Au/β-Mo₂N(001) (single adatom, clean surface) was studied in rev-vdW-DF2 (remark: the same calculation in r2SCAN+rVV10 missed its lab check on metal adatoms), where its atomic adsorption energy with respect to the isolated atom (negative means binding) equals -3.758 eV.
a lone V ad-atom on Co(0001) was studied in r2SCAN+rVV10 (remark: this method missed its lab check on metal adatoms; functionals disagree on its spin), where its atomic adsorption energy with respect to the isolated atom (negative means binding) equals -4.148 eV.
Within PBEsol, a single adatom of Co on Cu(100) with one quarter of its top-layer sites taken by Sn (remark: the same calculation in r2SCAN+rVV10 missed its lab check on metal adatoms; the adatom is metastable, as it's lower once it enters or rearranges the surface; the added element's arrangement is assumed) is found to have an atomic adsorption energy with respect to the isolated atom (negative means binding) of -3.490 eV.
a single Mo adatom on Mo(110) with Bi in a quarter of its top layer was studied in PBEsol (remark: the same calculation in r2SCAN+rVV10 missed its lab check on metal adatoms; the adatom is metastable, as it's lower once it enters or rearranges the surface; the adatom is partly embedded, or the surface buckles under it; the added element's arrangement is assumed), where its atomic adsorption energy with respect to the isolated atom (negative means binding) equals -4.779 eV.
Within HSE06+D3(BJ)//r2SCAN+rVV10, a single Ir adatom on Si(111), with one H on each top Si atom (remark: the same calculation in r2SCAN+rVV10 missed its lab check on metal adatoms; it lies within the top layers, so is no ordinary adatom; may depend on the cell and k-mesh) is found to have an atomic adsorption energy with respect to the isolated atom (negative means binding) of -5.235 eV.
a single Pt adatom on Pt(110)-(1×2), with missing rows was studied in PBEsol (remark: the same calculation in r2SCAN+rVV10 missed its lab check on metal adatoms), where its atomic adsorption energy with respect to the isolated atom (negative means binding) equals -5.909 eV.
a single W adatom on W(110) with a 3:1 W:Pd mixed surface layer was studied in PBEsol (remark: the same calculation in r2SCAN+rVV10 missed its lab check on metal adatoms; the added element's arrangement is assumed), where its atomic adsorption energy with respect to the isolated atom (negative means binding) equals -7.541 eV.
Within HSE06+D3(BJ)//r2SCAN+rVV10, a single Pt adatom on bare AlN(10-10) (remark: the same calculation in r2SCAN+rVV10 missed its lab check on metal adatoms) is found to have an atomic adsorption energy with respect to the isolated atom (negative means binding) of -4.058 eV.
Within RPBE, an individual C atom on an uncovered TaC(100) substrate (remark: not checked against measurements) is found to have an atomic adsorption energy with respect to the isolated atom (negative means binding) of -6.089 eV.
an individual Ru atom on an uncovered RuAl(110) substrate was studied in RPBE (remark: the same calculation in r2SCAN+rVV10 missed its lab check on metal adatoms; functionals disagree on its spin), where its atomic adsorption energy with respect to the isolated atom (negative means binding) equals -4.558 eV.
Within PBEsol, an individual C atom on the (0001) surface of Ti (remark: not checked against measurements; the adatom is metastable, as it's lower once it enters or rearranges the surface; the program warned about an electronic state) is found to have an atomic adsorption energy with respect to the isolated atom (negative means binding) of -8.812 eV.
an individual Mo atom on the (111) surface of Rh was studied in PBEsol (remark: the same calculation in r2SCAN+rVV10 missed its lab check on metal adatoms), where its atomic adsorption energy with respect to the isolated atom (negative means binding) equals -5.668 eV.
a single Cu adatom on one layer of pseudomorphic Al on Ru(0001) was studied in r2SCAN+rVV10 (remark: this method missed its lab check on metal adatoms; the added element's arrangement is assumed), where its atomic adsorption energy with respect to the isolated atom (negative means binding) equals -3.092 eV.
an individual W atom on an uncovered TiN(100) substrate was studied in r2SCAN+rVV10 (remark: this method missed its lab check on metal adatoms; the program warned about an electronic state), where its atomic adsorption energy with respect to the isolated atom (negative means binding) equals -3.272 eV.
a single O adatom on bare β-Si3N4(0001) was studied in r2SCAN+rVV10 (remark: not checked against measurements; the surface is metastable, as it has a lower form), where its atomic adsorption energy with respect to the isolated atom (negative means binding) equals -3.885 eV.
an individual O atom on an uncovered GaN(101̄0) substrate was studied in rev-vdW-DF2 (remark: not checked against measurements), where its atomic adsorption energy with respect to the isolated atom (negative means binding) equals -3.528 eV.
Within rev-vdW-DF2, a lone Co adatom on the bare (010) face of NiSi (space group No. 62 in the Pnma setting, b shortest) (remark: the same calculation in r2SCAN+rVV10 missed its lab check on metal adatoms; functionals disagree on its spin; the thin slab distorts; the surface is metastable, as it has a lower form) is found to have an atomic adsorption energy with respect to the isolated atom (negative means binding) of -5.438 eV.
a lone Si adatom on an octahedrally coordinated (1T) HfS₂ monolayer was studied in rev-vdW-DF2 (remark: not checked against measurements), where its atomic adsorption energy with respect to the isolated atom (negative means binding) equals -2.721 eV.
Within PBEsol, a lone nickel adatom on monolayer MoS₂ (remark: the same calculation in r2SCAN+rVV10 missed its lab check on metal adatoms) is found to have an atomic adsorption energy with respect to the isolated atom (negative means binding) of -4.042 eV.
a single adsorbed titanium atom on bare (0001)-oriented theta-TaN terminated by its tantalum plane was studied in r2SCAN+rVV10 (remark: this method missed its lab check on metal adatoms; the program warned about an electronic state; the slab's magnetism may be an artefact), where its atomic adsorption energy with respect to the isolated atom (negative means binding) equals -5.230 eV.
Within rev-vdW-DF2, a single Cu adatom on bare InP(110) (remark: the same calculation in r2SCAN+rVV10 missed its lab check on metal adatoms) is found to have an atomic adsorption energy with respect to the isolated atom (negative means binding) of -2.234 eV.
a single O adatom on monolayer WSe2 was studied in PBEsol (remark: not checked against measurements), where its atomic adsorption energy with respect to the isolated atom (negative means binding) equals -3.600 eV.
Nb adatom on Nb(1 ML)/Ta(110), pseudomorphic was studied in PBEsol (remark: the same calculation in r2SCAN+rVV10 missed its lab check on metal adatoms; functionals disagree on its spin; the added element's arrangement is assumed), where its atomic adsorption energy with respect to the isolated atom (negative means binding) equals -6.117 eV.
a single Cu adatom on one layer of pseudomorphic Cu on Ir(111) was studied in PBEsol (remark: the same calculation in r2SCAN+rVV10 missed its lab check on metal adatoms; the added element's arrangement is assumed), where its atomic adsorption energy with respect to the isolated atom (negative means binding) equals -3.335 eV.
an individual Pt atom on the (111) surface of Al was studied in PBEsol (remark: the same calculation in r2SCAN+rVV10 missed its lab check on metal adatoms), where its atomic adsorption energy with respect to the isolated atom (negative means binding) equals -6.728 eV.
a single Ru adatom on Pd(111) was studied in PBEsol (remark: the same calculation in r2SCAN+rVV10 missed its lab check on metal adatoms), where its atomic adsorption energy with respect to the isolated atom (negative means binding) equals -4.787 eV.